First-principles data

crystal	space group	system	theory	remark	result
Si-Ge bond breaking by F⁻(aq) in SiGe modeled as a Si(GeH3)(OH)F-GeH3 cluster	-	associative pathway, 3 additional explicit waters, etchant concentration 1 mol/L	LC-ωPBE-D3(BJ)/SMD//B3LYP-D4	this method missed its lab check	Gibbs energy change ΔG for forming the prereaction complex from the separated reactants at 25 °C 21.0 kJ mol⁻¹; Gibbs free energy at 25 °C of adduct intermediate Int1 referenced to the infinitely separated reactants 9.9 kJ mol⁻¹; ΔG(isolated reactants → transition state 2) for cleavage of the Si–Ge bond at 25 °C 54.3 kJ mol⁻¹; relative Gibbs energy ΔG of INT2 (bond cleaved, incoming group bound to the central atom, 25 °C, separated reactants as zero) 37.8 kJ mol⁻¹; TS3 free energy referenced to the free reactants (H transfer, 25 °C) 36.3 kJ mol⁻¹; G_rel of the product complex (25 °C, reference: infinitely separated reactants) -79.8 kJ mol⁻¹
gas-phase reaction Ti(CH3O)2I2 + CH3OH → Ti(CH3O)3I + HI	-	-	PW6B95-D3(BJ)//ωB97X-D3(BJ)	the same calculation in ωB97M-V missed its lab check on transition metals' reaction enthalpies	ΔrH(298 K) 7.8 kJ mol⁻¹
quartz-type germanium(IV) oxide	-	hafnium on the germanium site, charge +1, spin 1/2, about C1 symmetry, nucleus: O with 1 Ge at 1.74 Å and 1 Hf at 1.90 Å, 3.05 Å from the atom with the most spin	r²SCAN on HSE06 geometries	in a test radical the isotropic part was over 25% off the all-electron value	¹⁷O isotropic hyperfine coupling constant -10.5 MHz; electron–nuclear dipolar coupling constant T for ¹⁷O (A∥ = A_iso + 2T) -13.1 MHz
monoclinic (P21/c) Hf0.5Zr0.5O2 with Y on 6.25% of the cation sites and W on 3.12% of the cation sites	-	stress-free, one quasi-random Zr15Hf14Y2WO64 cell	r²SCAN+rVV10	-	ECN of Y 6.7; d_mean(Y), bond length 2.250 Å; ECN of Hf 6.7; d_mean(Hf), bond length 2.128 Å; ECN of Zr 6.7; d_mean(Zr), bond length 2.141 Å
4-cation-layer unsupported (101) slab of anatase TiO2 (space group I41/amd)	-	2×1 lateral cell, per face 1 × 3 O taken out and 1 × 2 N put in their place, per 39 Å² cell	r²SCAN+rVV10	not checked against measurements	mean bond length in cation plane 1 from each surface, averaged over both sides 1.909 Å; mean bond length in cation plane 2 from each surface, averaged over both sides 1.950 Å
α-cristobalite SiO2(101) with 4.9 single silanols per nm²	-	etch step (*O)3SiF + HF(g) → (*O)2SiF2 + *OH (HF breaking the Si-O back bond; biaxially strained by -2%), 1.57 nm² cell	r²SCAN+rVV10	-	Si-F distance at the transition state (a bond that the reaction forms) 1.87 Å; O-H distance at the transition state (a bond that the reaction forms) 1.11 Å; fluorine–hydrogen separation in the transition state for the bond that breaks 1.27 Å; silicon–oxygen separation in the transition state for the bond that breaks 1.76 Å; lower limit of the transition-state imaginary vibrational frequency 555 cm⁻¹
originally bare monoclinic ZrO2(-111) on which O has been replaced by 2 F at 3.0 per nm²	-	recoil ejection of Zr from the surface, θ = 0° kick along the outward normal to Zr, anchored by 4 Zr-O and 3 Zr-F bonds, 1.76 Å below the highest atom, 1.33 nm² cell, 0 K	r²SCAN molecular dynamics	not checked against measurements; may be off, as the trajectory didn't conserve energy well; the free atom's calculated spin isn't the real one's; it passes close to another atom; a weaker kick sends it skimming sideways, and might free it in the end; from the kinematics of one elastic head-on hit from behind, so not a sputtering threshold	kinematic minimum of the He ion energy for producing the threshold recoil 122 eV; kinematic minimum of the Ne ion energy for producing the threshold recoil 33.0 eV; kinematic minimum of the Ar ion energy for producing the threshold recoil 23.1 eV; kinematic minimum of the Kr ion energy for producing the threshold recoil 19.6 eV; kinematic minimum of the Xe ion energy for producing the threshold recoil 20.3 eV; critical electron-beam energy for recoil ejection 535 keV
fluorinated α-Al2O3(0001), with 15.3 bridging F per nm², after adsorbing 4.4 HF per nm²	-	1.37 nm² cell	r²SCAN+rVV10	a rebuilt layer, which a real surface needn't reach	Q_Bader (mean) of added H bound to 1 O 0.65 e; mean length of the H-O bonds formed by added H with O coordination number 1 0.979 Å
reaction Hf(cyclo[CCHCHCHCH])(NH)* → Hf(cyclo[CCHCHCHCH])* + NH* on Hf/N-terminated HfN(100)	-	-	r²SCAN+rVV10//rev-vdW-DF2	this method puts whole depositions too far uphill	ΔEr (each adsorbed species calculated separately) 1.96 eV
amorphous Al3O3N network	-	reaction Al-N + H2 → Al-H + H-N of one molecule with one Al-N bond, Al–N 1.85 Å, one bond taken as typical, target Al linked to 2 O and 2 N, outgoing N linked to 4 Al at 85°/107°/125° to the bond	r²SCAN on r²SCAN+rVV10 geometries	not checked against measurements; a learned potential made the glass; the search is unsure in glasses with a metal	initial-state energy (molecule next to the bond) referenced to the free gas and the bare glass 1.62 eV
the first transition state in the aqueous cleavage of the Si-N bond of Si(NHSiH3)2(OH)-NHSiH3 (a cluster model of silicon nitride) by acetic acid	-	3 further explicit waters, etchant at 1 mol/L, associative path; at this point: Si-O forms	B3LYP-D4/C-PCM	-	interatomic distance r(Si-N) for the bond to the departing group 1.867 Å; magnitude of the imaginary wavenumber 65 cm⁻¹; length of the partially formed Si-O bond 2.677 Å; bond angle between the attacking and departing groups 177 °
gaseous InBrI	-	name: bromoiodoindium	binary-encounter-Bethe (BEB) theory on G0W0 levels//ωB97X-D3(BJ)	not checked against measurements	electron energy at the ionization cross section maximum 58 eV
MgZnO2:Nb (space group Pmc2₁) with Nb substituting 12.5% of Mg, [Nb_Mg] = 2.6×10²¹ cm⁻³	-	ordered alloy, neutral dopants in a periodic supercell, undoped r2SCAN lattice parameters, without SOC	LAK on r²SCAN geometries	not checked against measurements	impurity scattering potential for electrons (rms matrix element times cell volume) at q = 0.96 Å⁻¹ and 1.88 eV from the conduction band edge 21 eV Å³
the reaction CH3C(C)NCCH2* → CH3CC* + CH2CN* on Al/Cu-terminated η2-CuAl(001) (axes b < c < a)	-	-	r²SCAN+rVV10//rev-vdW-DF2	the same calculation in rev-vdW-DF2 missed its lab check	forward activation barrier from the adsorbed reactant 1.47 eV
diamond cubic Si	Fd-3m	Sn on Si's site next to interstitial C, net spin 1 μB at charge +1 and 0 μB at charge 0	DD-r²SCAN	such values missed their lab check	structural relaxation energy of the q = +1 state from the atomic positions of the q = 0 state 0.10 eV; HR factor, q = +1, starting at the q = 0 geometry 3.4; effective phonon energy at charge +1, +1/0 configuration coordinate 29 meV; structural relaxation energy of the q = 0 state from the atomic positions of the q = +1 state 0.10 eV; HR factor, q = 0, starting at the q = +1 geometry 3.5; effective phonon energy at charge 0, +1/0 configuration coordinate 30 meV
β-gallium sesquioxide	No. 12	defect pair of iron on the gallium site and tin on the gallium site, charge +1, spin 5/2, on the Ga site with 6 O at a mean 2.00 Å and the Ga site with 6 O at a mean 2.00 Å, about C1 symmetry, nucleus: Sn with 6 O at 2.01 to 2.10 Å, part of the defect, 3.19 Å from the atom with the most spin	DFT-HSE06	the isotropic part lacks core polarization	A(¹¹⁹Sn) principal value (smallest in magnitude) 0.69 MHz; intermediate-magnitude principal component of the tin-119 hyperfine interaction 2.86 MHz; largest-magnitude ¹¹⁹Sn A-tensor principal component 3.38 MHz
gas-phase dissociative ionization e⁻ + Co(CO)2(NO)(PMe3) → Co(CO)(NO)(PMe3) + CO⁺ + 2 e⁻	-	-	PBE0-D3(BJ)//ωB97X-D3(BJ)	not checked against measurements	thermodynamic energy threshold E_thr at 0 K 15.55 eV
gas-phase ion-pair formation e⁻ + SiCl(NMe2)3 → SiCl(NMe2)2⁻ + NMe2⁺ (rearranged) + e⁻	-	-	PBE0-D3(BJ)//ωB97X-D3(BJ)	not checked against measurements	thermodynamic energy threshold E_thr at 0 K 8.38 eV
C2H5 adsorbed on Ru(0001) precovered with 5.9 CH3 per nm²	-	1.02 nm² cell	optB88-vdW//rev-vdW-DF2	the same calculation in rev-vdW-DF2 missed its lab check on clean surfaces	ΔEf [CH4(g)/H2(g) reference] 0.99 eV; shift in adsorption energy vs. the clean surface (positive if weaker) 0.16 eV
V_O near the m-ZrO2(001)/a-SiO2 interface	-	site 3.5 Å inside monoclinic ZrO2, counted from interface 2, coordinated to 3 Zr	HISS	one site in one model; a nearby site is lower; a lower state of another sort isn't counted; the same calculation in HSE06 missed its lab check	defect level (+1/0) measured from the valence band edge of monoclinic ZrO2 4.74 eV
fluorine incorporated in place of oxygen in a low-density amorphous InGaZnO4 network (mass density 5.24 g/cm³)	-	at the oxygen site bound to gallium at 1.80 and 1.87 Å and to zinc at 1.95 Å before defect formation	HSE06 (relaxed in HSE06)	a learned potential made the glass; not checked against measurements; one site in one model; may include the glass's own relaxation	Fermi level, counted upwards from the conduction band minimum, at which the ion takes two electrons and parts into a neutral O vacancy and a distant ion (charge +1) 0.27 eV
monoclinic hafnium(IV) oxide	No. 14	defect pair of silicon on the hafnium site and a lithium interstitial defect, charge 0, spin 1/2, about C1 symmetry, nucleus: Hf with 7 O at 2.04 to 2.24 Å, 3.37 Å from the atom with the most spin	r²SCAN on HSE06 geometries	this charge is never the stable one; the isotropic part lacks core polarization	isotropic hyperfine coupling constant of ¹⁷⁷Hf 12.9 MHz; ¹⁷⁷Hf anisotropic hyperfine parameter b (A∥ = a + 2b) 0.88 MHz
the reaction AlH2(EtCp)* → AlH2* + (EtCp)* on Al-terminated Ni2Al3(10-11)	-	-	harmonic transition-state theory on optB88-vdW//rev-vdW-DF2	the same calculation in rev-vdW-DF2 missed its lab check on barriers; an adsorbate's ring lies on the surface, and has nearly left its metal	200 °C forward rate constant, log10(k/s⁻¹) 10.2; 300 °C forward rate constant, log10(k/s⁻¹) 11.2; 400 °C forward rate constant, log10(k/s⁻¹) 11.9
H-terminated Ge(111) (one H per surface Ge atom)	-	etch step (*Ge)GeCl3 → *GeCl + GeCl2(g) (GeCl2 leaving), A_cell = 1.25 nm²	transition-state theory on HSE06-D3(BJ)//r²SCAN+rVV10 with a ωB97M-V cluster correction	r2SCAN+rVV10 missed its lab check on barriers	common logarithm of the barrier-crossing rate coefficient in s⁻¹ at 25 °C -7.8; common logarithm of the barrier-crossing rate coefficient in s⁻¹ at 250 °C 1.1; common logarithm of the barrier-crossing rate coefficient in s⁻¹ at 600 °C 5.8
cleavage of Si2H6* to 2 SiH3* on Si-terminated C54-TiSi2(111) at 1.7 C6H6 nm⁻² precoverage	-	slab cell with a surface area of 1.82 nm²	harmonic transition-state theory on RPBE//rev-vdW-DF2	an adsorbed state may be short-lived; it may split as it lands; the saddle is mainly another motion than the bond's breaking; further bonds break past the saddle; the reactant is unbound in this method, so this means little	200 °C forward rate constant, log10(k/s⁻¹) 8.1; 300 °C forward rate constant, log10(k/s⁻¹) 8.8; 400 °C forward rate constant, log10(k/s⁻¹) 9.2
In-Zn-O in the amorphous phase (In:Zn at. ratio 1:2)	-	Zn atom (neighbours O at 1.94, 1.97, 2.08 and 2.22 Å; H at 1.75 Å; nearest metal Zn at 2.81 Å; 1.75 Å from the defect) at interstitial H (charge -1; as H on metal; nearest metals Zn at 1.8 Å, In at 2.0 Å, In at 2.1 Å, Zn at 2.9 Å and Zn at 2.9 Å)	DFT-r2SCAN	such values missed their lab check; a learned potential made the glass; usually not the lowest form at this charge; includes a lasting rearrangement of the glass; the sign means little, as η is near 1	⁶⁷Zn quadrupolar coupling constant C_Q -13.8 MHz; quadrupolar asymmetry parameter ηQ 0.92
Ta(110) (clean surface)	-	ordered monolayer of the carboxylic acid C12H25NO2 (R-COOH → RCOO* + ½ H2, R = 11-aminoundecyl), packing density 3.72 molecules/nm², 2 per supercell	optB88-vdW on rev-vdW-DF2 geometries	not checked against measurements; noisy by about 0.05 eV	surface work function prior to functionalisation 4.99 eV
a Si vacancy with added H near the interface of Si4O5N2 on Si(001)	-	3.4 Å into the Si from interface 1	TASK	one site in one model; the same calculation in HSE06 missed its lab check	Fermi energy relative to the Si VBM at which charge states 0 and -1 are equally stable 0.56 eV
Ga-Zn-O in the amorphous phase (Ga:Zn at. ratio 1:1)	-	Zn atom (bonded to 4 O at 1.91 to 2.09 Å), sample 3, generated by quenching, no defect introduced	DFT-r2SCAN	such values missed their lab check; a learned potential made the glass; the sign means little, as η is near 1	⁶⁷Zn quadrupolar coupling constant C_Q 23.1 MHz; quadrupolar asymmetry parameter ηQ 0.97
gallium mononitride (GaN)	-	defect pair of lithium on the gallium site and phosphorus on the nitrogen site, charge +1, spin 1/2, about C1 symmetry, nucleus: P with 1 N at 1.75 Å, 1 Li at 2.28 Å and 2 Ga at 2.32 to 2.33 Å, part of the defect and with the most spin	DFT-HSE06	this charge is never the stable one; the isotropic part lacks core polarization	isotropic component of the phosphorus-31 hyperfine tensor 299 MHz; ³¹P dipolar HFC A_dip (A∥ = A_iso + 2A_dip) 189 MHz
wz-Zn0.67Mg0.33O with In and compensating vacancies on 4.17% and 2.08% of the cation lattice sites, respectively	-	unstressed, disorder represented by a single Zn29Mg16In2O48 quasirandom cell	DFT-r2SCAN	not checked against measurements	longitudinal wave velocity along the c axis at constant electric displacement 6.38 km/s
W_Sc substitutional defect at the Al3Sc(111)/Ti(0001) coincidence-lattice interface	-	1 solute per 0.87 nm², 1:4 surface unit cell match, twist angle 0°, Ti strain -1.6% and -1.6%	DFT-r2SCAN	this method missed its lab check; an idealized interface, with no sites tried inside the Ti; the conductor would break within itself first	solute-induced change in the work of separation per solute atom in the Rice-Wang model, solute on the Ti side after fracture (negative = embrittling) 4.25 eV; segregation-induced change in ideal work of fracture per unit area, solute ending up on the Ti fracture surface 0.78 J m-2